DFT results

Task: estimate the DFT-PBE result for BaPd2PAs [#123] ((001) plane strained biaxially by +1%).
Answer: average of the two in-plane principal stresses (tension taken as positive) 1.052 GPa

Task: estimate the DFT-PBE result for Ag11CuSn4 [#25] ((001) plane strained biaxially by -2.4%).
Answer: average of the two in-plane principal stresses (tension taken as positive) -2.859 GPa

Task: estimate the DFT-PBE result for HfSiC2 [#156] ((0001) plane strained biaxially by -3%).
Answer: average of the two in-plane principal stresses (tension taken as positive) -11.49 GPa

Task: estimate the DFT-PBEsol result for Sn5SiGe6 [#156] ((11-20) plane strained biaxially by +1%).
Answer: average of the two in-plane principal stresses (tension taken as positive) 0.966 GPa

Task: estimate the DFT (LDA) result for Ge2Ga2Te5 [#164] (+2.4% (0001) biaxial strain, out-of-plane dimension fixed).
Answer: average of the two in-plane principal stresses (tension taken as positive) 2.522 GPa

Q: What does DFT-PBE give for smithsonite (ZnCO3) [R-3c] (-3% biaxial strain in the (10-10) plane, other dimensions held) (remark: doubtful)?
A: The average of the two in-plane principal stresses (tension taken as positive) is -8.909 GPa.

Q: What does DFT-PBEsol give for Ti5Ge3 [#193] ((11-20) plane strained biaxially by -3%)?
A: The average of the two in-plane principal stresses (tension taken as positive) is -9.255 GPa.

Q: What does DFT-PBEsol give for hexagonal GaN ((11-20) plane strained biaxially by +3%) (remark: doubtful)?
A: The average of the two in-plane principal stresses (tension taken as positive) is 10.80 GPa.

Q: What does DFT-PBEsol give for AuCu3-type ThSn3 [Pm-3m] (-3% biaxial strain in the (001) plane)?
A: The average of the two in-plane principal stresses (tension taken as positive) is -3.114 GPa.

Task: estimate the DFT-PBEsol result for Ga2AlAs3 [#44] (+2% (001) biaxial strain, out-of-plane dimension fixed).
Answer: average of the two in-plane principal stresses (tension taken as positive) 2.921 GPa

Task: estimate the DFT-PBEsol result for Pt2Ru2GeSi3 [#6] ((001) plane strained biaxially by +1.5%).
Answer: average of the two in-plane principal stresses (tension taken as positive) 4.437 GPa

Q: What does DFT-PBEsol give for AuCu3Sn4 [#12] (-2.25% (001) biaxial strain, out-of-plane dimension fixed) (remark: doubtful)?
A: The average of the two in-plane principal stresses (tension taken as positive) is -5.567 GPa.

Q: What does DFT-PBE give for BaSrHf2O6 [#123] ((001) plane strained biaxially by +1%)?
A: The average of the two in-plane principal stresses (tension taken as positive) is 3.503 GPa.

Task: estimate the DFT-PBEsol result for SnSi2CGe2 [#44] (+2% (001) biaxial strain, out-of-plane dimension fixed).
Answer: average of the two in-plane principal stresses (tension taken as positive) 3.586 GPa

Q: What does DFT-PBEsol give for Hf2ZrNbO8 [Pmm2] (+2% biaxial strain in the (001) plane, other dimensions held)?
A: The average of the two in-plane principal stresses (tension taken as positive) is 11.79 GPa.

Task: estimate the rev-vdW-DF2 result for Mo4SeTe7 [#6] ((001) plane strained biaxially by +3%).
Answer: average of the two in-plane principal stresses (tension taken as positive) 4.223 GPa

Task: estimate the DFT-PBEsol result for AgCuS [#129] (+3.6% (100) biaxial strain, out-of-plane dimension fixed).
Answer: average of the two in-plane principal stresses (tension taken as positive) 6.732 GPa

Task: estimate the rev-vdW-DF2 result for W2Mo2SeTe7 [P3m1] (+2% biaxial strain in the (0001) plane, other dimensions held).
Answer: average of the two in-plane principal stresses (tension taken as positive) 3.035 GPa